Simulation summary

reaction OsO2F2(g) + e⁻ → OsOF2⁺(g) + O(g) + 2e⁻ / PBE0-D3(BJ)//ωB97X-D3(BJ) (remark: not checked against measurements) / thermochemical threshold Eth(0 K): 14.44 eV
gas-phase EI fragmentation pathway C5F10O + e⁻ → (CF3)2CFC(O)CF2 + F⁺ + 2e⁻, parent molecule: perfluoro(3-methyl-2-butanone) / r2SCAN-D4//ωB97X-D3(BJ) / thermochemical threshold Eth(0 K): 22.08 eV
gas-phase EI fragmentation pathway SiFClBrI + e⁻ → SiFBrI + Cl⁺ + 2e⁻ / ωB97M-V//ωB97X-D3(BJ) (remark: not checked against measurements) / thermochemical threshold Eth(0 K): 17.66 eV
gas-phase dissociative electron attachment e⁻ + AlMe2Cl → AlMe2 + Cl⁻ / CCSD(T)//ωB97X-D3(BJ) (remark: not checked against measurements) / thermochemical threshold Eth(0 K): 1.76 eV
dissociative electron capture by TeO yielding Te⁻ + O in the gas phase / CCSD(T)//ωB97X-D3(BJ) (remark: not checked against measurements) / thermochemical threshold Eth(0 K): 1.81 eV
gas-phase ion-pair formation e⁻ + MgCl(OSiMe3) → MgCl⁻ + OSiMe3⁺ (rearranged) + e⁻ / r2SCAN-D4//ωB97X-D3(BJ) (remark: not checked against measurements) / thermochemical threshold Eth(0 K): 9.44 eV
gas-phase EI fragmentation pathway SnH3(CF3) + e⁻ → SnH2(CF3) + H⁺ + 2e⁻ / r2SCAN-D4//ωB97X-D3(BJ) (remark: not checked against measurements) / thermochemical threshold Eth(0 K): 16.71 eV
gas-phase ion-pair formation e⁻ + Hguan → CH3CHNHC(N(CH3)2)NCH(CH3)2⁺ + CH3⁻ + e⁻, parent molecule: N,N'-diisopropyl-N'',N''-dimethylguanidine / r2SCAN-D4//ωB97X-D3(BJ) (remark: not checked against measurements) / thermochemical threshold Eth(0 K): 8.84 eV